r2SCAN meta-GGA run on PtUAs (space group P63/mmc) finished: size of the spin polarisation at Fermi level = 59 %
r2SCAN meta-GGA run on GdTiGe (space group P4/nmm) finished: size of the spin polarisation at Fermi level = 22 %
r2SCAN meta-GGA run on AuSrSi (space group P63/mmc) finished: size of the spin polarisation at Fermi level = 41 %
r2SCAN meta-GGA run on FeSc2Si2 (space group C2/m) finished: size of the spin polarisation at Fermi level = 0.0 %
r2SCAN+rVV10 run on Co9Se8 (space group Fm-3m) finished: size of the spin polarisation at Fermi level = 6 %
r2SCAN meta-GGA run on α-Co2Si finished: size of the spin polarisation at Fermi level = 29 %
r2SCAN+rVV10 run on TiSBr (space group Pmmn) (remark: the magnetic order is undecided) finished: size of the spin polarisation at Fermi level = 0.0 %